Simulation summary

| Compound | Space group | System | Theory | Remark | Result |
|---|---|---|---|---|---|
| hexagonal Laves phase HfAl2 | - | electrons | r²SCAN+SOC | The undoped crystal's own electrons and holes change the coefficient by 10 μV/K or more up to 10²¹ per cm³ at 300 K, up to 10²¹ at 600 K and up to 10²¹ at 900 K, and the second set's often at heavier doping and lower temperature too. Those values hang on the overlap, and on giving electrons and holes the same relaxation time. HSE06 gives these bands no gap | Seebeck coefficient at 600 K (doping 1e+19 per cm³) -6 μV/K |
| Bi3AsTe6 | R3m, rhombohedral | holes | HSE06+SOC | - | Seebeck coefficient at 600 K (doping 1e+18 per cm³) 13 μV/K; Seebeck coefficient at 600 K (doping 1e+19 per cm³) 89 μV/K; Seebeck coefficient at 600 K (doping 1e+21 per cm³) 56 μV/K |
| sulphotsumoite (Bi3Te2S) | - | holes | HSE06+SOC | - | Seebeck coefficient at 600 K (doping 1e+18 per cm³) 24 μV/K; Seebeck coefficient at 600 K (doping 1e+19 per cm³) 29 μV/K |
| monoclinic CaC2-III | - | holes | HSE06+SOC | - | Seebeck coefficient at 600 K (doping 1e+18 per cm³) 835 μV/K; Seebeck coefficient at 600 K (doping 1e+19 per cm³) 637 μV/K; Seebeck coefficient at 600 K (doping 1e+20 per cm³) 439 μV/K; Seebeck coefficient at 600 K (doping 1e+21 per cm³) 243 μV/K |
| CuRhSnS4 | Imma, orthorhombic | holes | HSE06+SOC | - | Seebeck coefficient at 600 K (doping 1e+18 per cm³) 727 μV/K; Seebeck coefficient at 600 K (doping 1e+19 per cm³) 529 μV/K; Seebeck coefficient at 600 K (doping 1e+20 per cm³) 334 μV/K; Seebeck coefficient at 600 K (doping 1e+21 per cm³) 165 μV/K |
| Zn2InGaO5 | P63/mmc, hexagonal | holes | r²SCAN+SOC | - | Seebeck coefficient at 600 K (doping 1e+18 per cm³) 791 μV/K; Seebeck coefficient at 600 K (doping 1e+19 per cm³) 592 μV/K; Seebeck coefficient at 600 K (doping 1e+20 per cm³) 395 μV/K; Seebeck coefficient at 600 K (doping 1e+21 per cm³) 203 μV/K |
| Bi3InSn2Se8 | C2/m | holes | HSE06+SOC | - | Seebeck coefficient at 600 K (doping 1e+19 per cm³) -48 μV/K |
| Sb2Te3 | C2/m | holes | r²SCAN+SOC | The undoped crystal's own electrons and holes change the coefficient by 10 μV/K or more up to 10¹⁹ per cm³ at 600 K and up to 10²⁰ at 900 K, and the second set's often at heavier doping and lower temperature too. Those values, of which some even have their sign reversed, hang on the gap, and on giving electrons and holes the same relaxation time. r2SCAN usually makes a gap too narrow. HSE06 gives these bands a gap of 0.38 eV | Seebeck coefficient at 600 K (doping 1e+18 per cm³) 27 μV/K |
| Ga2TeS2 | I41md, tetragonal | electrons | HSE06+SOC | - | Seebeck coefficient at 600 K (doping 1e+18 per cm³) -615 μV/K; Seebeck coefficient at 600 K (doping 1e+19 per cm³) -418 μV/K; Seebeck coefficient at 600 K (doping 1e+20 per cm³) -230 μV/K; Seebeck coefficient at 600 K (doping 1e+21 per cm³) -84 μV/K |
| ZrTi2N4 | Cmcm | holes | r²SCAN+SOC | The undoped crystal's own electrons and holes change the coefficient by 10 μV/K or more up to 10²¹ per cm³ at 300 K, up to 10²¹ at 600 K and up to 10²¹ at 900 K, and the second set's often at heavier doping and lower temperature too. Those values hang on the overlap, and on giving electrons and holes the same relaxation time. r2SCAN can close a real gap. HSE06 gives these bands no gap | Seebeck coefficient at 600 K (doping 1e+18 per cm³) 4 μV/K |
| Cu2CdSnSe2S2 | Fmm2 | holes | HSE06+SOC | - | Seebeck coefficient at 600 K (doping 1e+18 per cm³) 641 μV/K; Seebeck coefficient at 600 K (doping 1e+19 per cm³) 444 μV/K; Seebeck coefficient at 600 K (doping 1e+20 per cm³) 260 μV/K; Seebeck coefficient at 600 K (doping 1e+21 per cm³) 114 μV/K |
| Sr3Ge2N2 | P21/m, monoclinic | electrons | HSE06+SOC | - | Seebeck coefficient at 600 K (doping 1e+18 per cm³) -6 μV/K; Seebeck coefficient at 600 K (doping 1e+19 per cm³) -6 μV/K; Seebeck coefficient at 600 K (doping 1e+20 per cm³) -6 μV/K |